Calculated properties

3R-moly disulfide, substitutional H on the S site, 3a site, CN = 3 (Mo), d<sub>avg</sub> = 2.40 Å
functional: DD-RSH-CAM
remark: this method missed its lab check on levels
zero phonon line (electron capture at charge 0): 0.78 eV
relaxation energy (electron capture at charge 0): 0.09 eV
mean phonon energy (electron capture at charge 0): 42 meV
lower bound on the Huang Rhys factor (electron capture at charge 0): 2.1
classical barrier to nonradiative capture (electron capture at charge 0): 1.38 eV
emission peak if radiative (electron capture at charge 0): 0.70 eV

4H-SiC in P63mc, Mn on C's site, on the 2a site with 4 Si neighbours at a mean 1.89 Å
functional: HSE06
remark: this method missed its lab check on levels
zero phonon line (electron capture at charge +2): 1.65 eV
relaxation energy (electron capture at charge +2): 0.57 eV
mean phonon energy (electron capture at charge +2): 58 meV
lower bound on the Huang Rhys factor (electron capture at charge +2): 9.9
classical barrier to nonradiative capture (electron capture at charge +2): 0.52 eV
emission peak if radiative (electron capture at charge +2): 1.09 eV

monoclinic zirconium(IV) oxide in P2<sub>1</sub>/c, substitutional Ta on the Zr site
functional: r2SCAN with HSE06 band edges + a polaron self-interaction correction
remark: this method missed its lab check on levels
zero phonon line (hole capture at charge 0): 4.31 eV
relaxation energy (hole capture at charge 0): 0.72 eV
mean phonon energy (hole capture at charge 0): 80 meV
lower bound on the Huang Rhys factor (hole capture at charge 0): 9.0
classical barrier to nonradiative capture (hole capture at charge 0): 4.47 eV
emission width at 300 K (hole capture at charge 0): 0.59 eV